First-principles data

At the r2SCAN+rVV10 level, the band of the O-H stretch of hydrogen-bonded OH bonded to Si (mixed with the O-H stretch of weakly hydrogen-bonded OH bonded to Hf and Si; one mode per cell) at the reacting site after the step O-HfCl3* + Me2NNH2 → O-HfCl2(NHNMe2)* + HCl (earlier: HfCl4 binds at O-H and loses Cl as HCl) on α-cristobalite SiO2(101) with 4.9 single silanols per nm² (1.6 nm² cell) (remark: not checked against measurements; the product may have lower forms) shows an IR intensity per cell with the field normal to the surface of 95 km/mol.
At the r2SCAN+rVV10 level, the band of the O-H stretch of OH bonded to two Hf and Mo (one mode per cell) at the reacting site before the step O-H* + O-MoO2Cl* → (O)2MoO2* + HCl (earlier: MoO2Cl2 binds at O-H and loses Cl as HCl) on hydroxylated (001) surface of monoclinic HfO₂ with 7.6 bridging OH groups per nm² (1.1 nm² supercell) (remark: not checked against measurements) shows an IR intensity per cell with the field normal to the surface of 6.2 km/mol.
At the GGA-PBEsol level, the band of the Ge-Si stretch of SiH bonded to two Cl and Ge (one mode per cell) at the reacting site after the step SiH2Cl2(g) → SiHCl2* + H* (at the two atoms of one dimer (bare Ge and bare Ge)) on clean (2 × 1) Si(001) surface (2.4 nm² supercell) (remark: not checked against measurements; the product may have lower forms) shows an IR intensity per cell with the field normal to the surface of 0.1 km/mol.
At the r2SCAN+rVV10 level, the band of the Si-N stretch of NH2 bonded to Si (2 modes per cell) at the reacting site before the step N-H* + SiMe3(NMe2) → N-SiMe3* + HNMe2 on (101̄0) face of beta-Si₃N₄ carrying 4.5 NH₂ sites and 4.5 NH sites per nm² (1.3 nm² supercell) (remark: not checked against measurements) shows an IR intensity per cell with the field normal to the surface of 70 km/mol.